Q: What does r2SCAN + harmonic transition-state theory give for an O vacancy near the interface of SiO2 on the polar faces of 4H-SiC (3.1 Å into the amorphous SiO2 from interface 1, the Si face, (0001), of 4H-SiC against SiO2, total charge 0, reaction: Si-Si + HF → Si-F + H-Si) (remark: one path at one site in one model; only H's modes are counted, with one too many at the saddle; no tunnelling; not checked against measurements)?
A: The KIE (kH/kD) of the forward reaction at 125 °C is 2.0, the KIE (kH/kD) of the forward reaction at 400 °C is 1.4, the factor by which the reverse reaction is faster with hydrogen than with deuterium at 125 °C is 1.7 and the factor by which the reverse reaction is faster with hydrogen than with deuterium at 400 °C is 1.3.

Task: estimate the r2SCAN + harmonic transition-state theory result for a regular Hf–O bond near the HfO2/Si(001) interface (1.7 Å into the amorphous HfO2 from interface 1, the upper (001) face of Si against HfO2, total charge 0, reaction: among the atoms of Hf-O + HF, a step that breaks Si-O, O-Hf, O-H and Hf-F and forms Si-F, O-H and O-Hf) (remark: one path at one site in one model; a more direct path may be much lower; an end point may not be fully relaxed; only H's modes are counted; no tunnelling; not checked against measurements).
Answer: KIE (kH/kD) of the forward reaction at 125 °C 1.2, KIE (kH/kD) of the forward reaction at 400 °C 1.2, factor by which the reverse reaction is faster with hydrogen than with deuterium at 125 °C 1.4 and factor by which the reverse reaction is faster with hydrogen than with deuterium at 400 °C 1.4

Q: What does r2SCAN + harmonic transition-state theory give for a Si dangling bond (backed by three Si) near the interface of HfSiO4 on Si(001) (0.5 Å into the Si from interface 2, the lower (001) face of Si against HfSiO4, total charge 0, reaction: Si• + HCl → Si-Cl + H) (remark: one path at one site in one model; a route with other bond changes is lower; the released atom ends up bonded, not free; only H's modes are counted; no tunnelling; not checked against measurements)?
A: The KIE (kH/kD) of the forward reaction at 125 °C is 2.9, the KIE (kH/kD) of the forward reaction at 400 °C is 2.0, the factor by which the reverse reaction is faster with hydrogen than with deuterium at 125 °C is 3.3 and the factor by which the reverse reaction is faster with hydrogen than with deuterium at 400 °C is 2.1.

Q: What does r2SCAN + harmonic transition-state theory give for a Si dangling bond (backed by two Si and one Ge, a model of the Pb1 centre) near the interface of SiO2 on biaxially strained Si0.75Ge0.25(001) (in-plane lattice constant of Si) (1.0 Å into the Si0.75Ge0.25 from interface 1, total charge 0, reaction: Si-F + H2O → Si-OH + HF) (remark: one path at one site in one model; a higher saddle may be missing; only H's modes are counted, with one too many at the saddle; no tunnelling; not checked against measurements)?
A: The KIE (kH/kD) of the forward reaction at 125 °C is 0.9, the KIE (kH/kD) of the forward reaction at 400 °C is 1.0, the factor by which the reverse reaction is faster with hydrogen than with deuterium at 125 °C is 0.7 and the factor by which the reverse reaction is faster with hydrogen than with deuterium at 400 °C is 0.9.

Q: What does r2SCAN + harmonic transition-state theory give for germanium dangling bond with two Ge neighbors and one O neighbor, near the interface between Ge(001) and Al2O3 (0.9 Å into the Ge from interface 1, the upper (001) face of Ge against Al2O3, total charge 0, reaction: Ge• + HF → Ge-F + H) (remark: one path at one site in one model; the released atom ends up bonded, not free; only H's modes are counted; no tunnelling; not checked against measurements)?
A: The KIE (kH/kD) of the forward reaction at 125 °C is 4.2 and the KIE (kH/kD) of the forward reaction at 400 °C is 2.4.